Computed values

tetragonal Cu2InRh (100) surface [I-4m2], 7.8 Å thin film by r²SCAN+SOC → work function 4.44 eV
tetragonal IrLi4O4 [I4/m] by r²SCAN+D3(BJ)-ATM (remark: not the ground state; doubtful) → directional harmonic mean hole mass ⟨1/mh*⟩⁻¹ 0.889 mₑ
orthorhombic Ba3I2Si (010) surface [Fddd], 10.4 Å thin film by r2SCAN meta-GGA → ionization potential 2.58 eV
monoclinic Hf2S4Se4SnTi [C2/m] by r²SCAN+D3(BJ) → formation enthalpy -1.30 eV atom⁻¹
trigonal FMnSe [P3m1] by r2SCAN meta-GGA → net spin moment 1.33 μ_B/atom
PdNi3GeSi3 [R3] by SG4 → density of states N(E) averaged over approximately EF ± 0.4 eV 0.400 states/eV per atom
tetragonal Cd3Se4Sn [P4/mmm], neutral antisite selenium on the cadmium sublattice (site 1 of 2), supercell size: 32 atoms, reference: pure elements by r²SCAN+rVV10 (remark: doubtful: it includes the strain energy of another functional's geometry) → E_form 2.17 eV
U2N3 [P-3m1], (10-11) surface, 8.3 Å film by PBEsol+SOC → net spin moment 0.46 μ_B/atom